| crystal | space group | case | functional | remark | result | experiment |
|---|---|---|---|---|---|---|
| WRu4Al3 | I4/mmm | - | SevenNet-l3i5 (machine-learned potential) | - | lowest zone-center optical phonon frequency (negative if imaginary) 68.45 cm⁻¹ | - |
| Ti2NbAl9 | P-3m1, trigonal | - | PBEsol | - | average volume per atom 15.5 A^3/atom | - |
| In5PAs2Sb2 | C2/m, monoclinic | +2.25% shear, axes [001] and [010] | r2SCAN+SOC | - | DOS near EF (about ±0.2 eV) 0.453 states/eV per atom | - |
| Li2InGaTe4 | I-4, tetragonal | pressure: 8 GPa | HSE06 | - | calculated lowest direct band-gap energy E_dir 2.800 eV | - |
| Cu2SnSiP4 | I-4, tetragonal | - | HSE06 | - | DOS near EF (about ±0.2 eV) 0.409 states/eV per atom | - |
| Ta3Pb | P4/mmm, tetragonal | - | HISS | - | lowest zone-center optical phonon frequency (negative if imaginary) 116.2 cm⁻¹ | - |
| SnSiGe2 | P3m1, trigonal | - | GFN1-xTB (tight binding) | without LO-TO splitting | top zone-centre optical mode 345 cm⁻¹ | - |
| Ti2WRu | Fm-3m, cubic | - | LDA | - | DOS near EF (about ±0.2 eV) 0.874 states/eV per atom; ⟨vF⟩ 5.214 10⁵ m/s | - |
| Cu2SnGeP4 | I-4, tetragonal | - | MACE-MPA-0 (machine-learned potential) | without LO-TO splitting | top zone-centre optical mode 282 cm⁻¹ | - |
| AlSBr | C2/m, monoclinic | - | HSE06+BSE | - | binding energy Eb of the lowest-energy direct exciton 0.676 eV; real part of the complex refractive index at 589 nm with excitonic effects 2.144 | - |
| Mg2ZnS2Te | Cmc2_1, orthorhombic | - | r2SCAN+D4 | - | mean electronic dielectric constant ε∞ 4.881; directionally averaged long-wavelength refractive index 2.209 | - |
| TeSe2 | R-3m, rhombohedral | +1% axial strain in the [1-100] direction | optPBE-vdW | - | average volume per atom 29.7 A^3/atom | - |
| Ti3AsN2 | P6_3/mmc, hexagonal | with the lattice vectors of Ti3AuN2 | r2SCAN-L | - | calculated band gap 0.00 eV | - |
| Ba3PtAu2Sb3 | R32, rhombohedral | - | HSE06 | - | average volume per atom 30.9 A^3/atom | - |
| titanium monophosphide (TiP) | Fm-3m, cubic | with the lattice vectors of AlP | HISS | without LO-TO splitting | top zone-centre optical mode 319 cm⁻¹ | - |
| In4GaP5 | Imm2, orthorhombic | - | r2SCAN+rVV10 | - | me* 0.08 m_e | - |
| RbFeSe2 | C2/c | +1.6% biaxial strain in the (010) plane | r2SCAN+rVV10 | - | maximum spin magnetic moment on a single atom 3.512 μB | unstrained RbFeSe2 (C2/c): ordered moment 2.66 μB (for Fe, moment perpendicular to chain) |
| Ca2Pb3O8 | C2/m, monoclinic | - | HSE06 | - | calculated lowest direct band-gap energy E_dir 2.646 eV | - |
| BaSr3ZnAu | Pmm2, orthorhombic | - | MACE-MPA-0 (machine-learned potential) | - | K0 21 GPa | - |
| TiSnTe4 | P3m1, trigonal | under biaxial strain of -1.5% in the (0001) plane | TM | - | calculated band gap 0.00 eV | - |
| TiGeO4 | Cmmm, orthorhombic | - | r2SCAN+D3(BJ)-ATM | - | calculated band gap 1.72 eV | - |
| YSc2Al3N6 | P3m1 | - | PET-OMAD-S (machine-learned potential) | - | average volume per atom 10.2 A^3/atom | - |
| ScPbO2Cl | I4mm, tetragonal | - | PBEsol | - | average volume per atom 17.3 A^3/atom | - |
| Zn3Se2Te | P3m1, trigonal | - | PBEsol | - | lowest zone-center optical phonon frequency (negative if imaginary) 41.27 cm⁻¹ | - |